Calculated properties

silicon nitride (space group P6$_3$/m), optimized under 20 GPa with P63 as input; r²SCAN (remark: doubtful: it includes the strain energy of another functional's geometry); H − H(I$\bar{4}$3d) -0.300 meV/atom